{"compound": "bare W(110)", "system": "Mo(CO)6 adsorbed on a full inhibitor layer of butylphosphonic acid (bound by BuPO3H2 → PC4H10O3* + ½ H2; 5.4 per nm²), 1.48 nm² cell", "method": "transition-state theory on r2SCAN+rVV10", "remark": "not checked against measurements; with estimated vibrations", "Arrhenius activation energy of molecular desorption (250 °C) [eV]": 0.44, "log10 of the prefactor of molecular desorption in s⁻¹ (250 °C)": 16.4, "log10 of the rate constant of molecular desorption in s⁻¹ (150 °C)": 11.2, "log10 of the rate constant of molecular desorption in s⁻¹ (250 °C)": 12.2, "log10 of the rate constant of molecular desorption in s⁻¹ (350 °C)": 12.8}